First-principles data

DFT-r2SCAN run on monoclinic CoCr₂P₃ (Pm) finished: shortest Co–P distance = 2.23 Å, shortest Cr–P distance = 2.29 Å
DFT-HSE06 run on tetragonal Tl₆SeI₄ (thallium selenoiodide) (P4/mnc) finished: calculated smallest valence-to-conduction band separation at the same k-point = 1.91 eV, calculated Eg (with SOC) = 1.66 eV, calculated lowest direct energy gap with spin–orbit effects = 1.66 eV [experimental value: band gap 1.86 eV (tetragonal, direct), band gap 1.86 eV (single crystal, indirect)]
r²SCAN+rVV10 shifted to the HSE06 gap run on Na4BaSi2Se6 (C2) finished: long-wavelength refractive index = 2.19, optical dielectric constant = 4.80, index of refraction at 589 nm = 2.30, zero-frequency electronic birefringence Δn(0) = 0.111, birefringence at a wavelength of 589 nm = 0.124, Abbe number = 15
r²SCAN+U run on Ag3UI2Cl6 (C2/m) finished: magnetic moment per atom = 0.08 μ_B/atom
DFT-r2SCAN run on orthorhombic BaPd₂Zn₃ (Cmcm) finished: volume per atom = 19.9 Å³ per atom
DFT-r2SCAN run on monoclinic C₃Cr₂V₄Zn₃ (C2/c) finished: shortest V–C distance = 1.98 Å, shortest Cr–C distance = 2.02 Å, shortest V–Zn distance = 2.71 Å
DFT-r2SCAN run on orthorhombic Ba₄Ga₃Ir (Pmm2) finished: elastic constant C44 = 12.8 GPa, elastic constant C55 = 6.2 GPa, elastic constant C66 = 17.0 GPa
DFT-r2SCAN run on tetragonal La₂RuZn₄ (P4/nmm) finished: G = 38.7 GPa, Young's modulus = 101 GPa, Poisson's coefficient ν = 0.30, ρ_calc = 7.63 g/cc, K = 84.5 GPa, AU = 0.19
DFT-r2SCAN run on rhombohedral Al₇Au₃La (R3̄c) finished: interband imaginary permittivity ε″ at 0.5 eV = 24, interband imaginary permittivity ε″ at 0.75 eV = 19, interband imaginary permittivity ε″ at 1 eV = 29, interband imaginary permittivity ε″ at 1.25 eV = 36, interband imaginary permittivity ε″ at 1.5 eV = 34, interband imaginary permittivity ε″ at 2 eV = 31
DFT-r2SCAN run on tetragonal Au₄Ba₂GeSn₃ (P4̄m2) finished: shortest Au–Ge distance = 2.76 Å, shortest Au–Sn distance = 2.76 Å, shortest Ba–Au distance = 3.66 Å
DFT-r2SCAN run on hexagonal Ta₂Zr (P6₃/mmc) finished: elastic constant C11 = 201 GPa, elastic constant C12 = 147 GPa, elastic constant C13 = 127 GPa, elastic constant C33 = 219 GPa, elastic constant C44 = 23.9 GPa
DFT-r2SCAN run on cubic SrB₆ (strontium hexaboride) (Pm3̄m) finished: ε′(633 nm) = 11, imaginary dielectric function ε2(633 nm) = 0.17
DFT-r2SCAN run on MoIrPt (Imm2) finished: small-sphere absorption in water over the 400–700 nm range = 6.5 μm²/μm³, small-sphere absorption in water over the 700–1350 nm range = 2.7 μm²/μm³
DFT-r2SCAN run on SrLaAu2 (Fm-3m) finished: reflectance trough wavelength = 420 nm, reflectance at the dip = 16 %
r²SCAN+U run on orthorhombic CaMo₂O₄ (Pmmn) finished: G = 42.8 GPa, Young's modulus = 114 GPa, Poisson's coefficient ν = 0.33, ρ_calc = 5.23 g/cc, K = 109 GPa, AU = 0.54
DFT-r2SCAN run on tetragonal Pd₄Ti₅W (P4/mmm) finished: elastic constant C11 = 188 GPa, elastic constant C12 = 151 GPa, elastic constant C13 = 153 GPa, elastic constant C33 = 181 GPa, elastic constant C44 = 60.2 GPa, elastic constant C66 = 52.3 GPa
GW (G0W0@HSE06) run on hexagonal AsCa (P6̄2m) finished: calculated band-gap energy = 0.89 eV
DFT-r2SCAN run on tetragonal Au₂F₈La (I422) finished: slope of ln(magnetic moment) vs. ln(volume) = 0.00, K = 34.6 GPa
DFT-HSE06 run on Cr2Ti3Sb(PO4)6 (P1) finished: calculated smallest valence-to-conduction band separation at the same k-point = 1.84 eV, calculated Eg (with SOC) = 1.83 eV
r²SCAN+rVV10 run on hexagonal As₂Sr₂Zn (P6̄m2) finished: Vzz(Sr) = 2.26 ×10²¹ V/m², ηQ(Sr) = 0.00, Sr quadrupolar coupling magnitude = 16.7 MHz, Sr NQR frequency ν_NQR (highest line) = 2.78 MHz, Vzz(Zn) = 8.43 ×10²¹ V/m², ηQ(Zn) = 0.00
DFT-HSE06 run on trigonal F₆LiNaRe (P3̄1c) finished: calculated band-gap energy = 4.18 eV
DFT-r2SCAN run on tetragonal Ga₁₀La₂Zn (I4/mmm) finished: G = 26.1 GPa, Young's modulus = 70.1 GPa, Poisson's coefficient ν = 0.34, ρ_calc = 6.71 g/cc, K = 72.8 GPa, AU = 8.2
r²SCAN+U run on BaSrCeCrO6 (P1) finished: average Bader volume per Ba atom = 21.7 Å³, average Bader volume per Sr atom = 17.1 Å³, average Bader volume per Ce atom = 14.8 Å³, average Bader volume per Cr atom = 6.8 Å³, average Bader volume per O atom = 13.3 Å³
DFT-r2SCAN run on tetragonal Al₂SnTi₅ (I4/mmm) finished: volume per atom = 17.0 Å³ per atom
DFT-r2SCAN run on monoclinic AgS₆Sb₃ (P2₁/m) finished: DOS at the Fermi level = 0.42 per eV per atom
DFT-HSE06 run on orthorhombic C₃H₉Cl₃MnN₂O₂ (Pca2₁) finished: calculated band-gap energy = 5.23 eV
DFT-r2SCAN run on tetragonal Ga₄PtRh₃Y₂ (P4̄m2) finished: N_4d(EF) of Y in states/(eV·Y atom) = 0.61, N_4d(EF) of Rh in states/(eV·Rh atom) = 0.42, N_5d(EF) of Pt in states/(eV·Pt atom) = 0.13, N_4s(EF) of Ga in states/(eV·Ga atom) = 0.045, N_4p(EF) of Ga in states/(eV·Ga atom) = 0.35
DFT-HSE06 run on orthorhombic CuO₂Ra (Cmcm) finished: calculated smallest valence-to-conduction band separation at the same k-point = 3.14 eV, calculated Eg (with SOC) = 2.79 eV
DFT-r2SCAN run on Ta2Au (Fmmm) finished: occupation n_5d per Ta atom = 4.1, centre of gravity of the occupied Ta 5d states with respect to the Fermi energy = -2.09 eV, occupation n_5d per Au atom = 9.5, centre of gravity of the occupied Au 5d states with respect to the Fermi energy = -5.37 eV
DFT-r2SCAN run on SrYO(BO3) (Pnma) finished: ∂Eg/∂p = 43.0 meV/GPa, calculated volumetric deformation potential of the energy gap = -4.36 eV, K = 101 GPa
DFT-r2SCAN run on Nb12PtAu3 (Pmmm) finished: Nb–Nb nearest-neighbor distance = 2.53 Å, shortest Nb–Pt distance = 2.89 Å, shortest Nb–Au distance = 2.91 Å
r²SCAN+rVV10 run on monoclinic CTe₃Ti₃ (P2₁/m) finished: DOS at the Fermi level = 0.37 per eV per atom